LiNa3S6Sb2 (space group #12); r2SCAN; volume: 21 Å³ per atom
Ca4H2O5 (space group #164); r2SCAN+rVV10; electron occupation of the 2p subshell per oxygen atom: 5.3; mean energy of the filled oxygen 2p states measured from the valence band edge: -1.31 eV; electron occupation of the 1s subshell per hydrogen atom: 0.3; mean energy of the filled hydrogen 1s states measured from the valence band edge: -5.41 eV